First-principles data

PET-OMAD-S+D3(BJ) (machine-learned potential) run on cadmium telluride (CdTe) (#166) finished: G_VRH = 19.97 GPa, VRH Young's modulus = 51.58 GPa, elastic stiffness c11 = 82.05 GPa, elastic stiffness c12 = 44.30 GPa, elastic stiffness c13 = 21.54 GPa, elastic stiffness c33 = 51.93 GPa; vs measured: CdTe (F-43m): shear modulus = 14.2 GPa; CdTe (zincblende, F-43m): Young's modulus = 37 GPa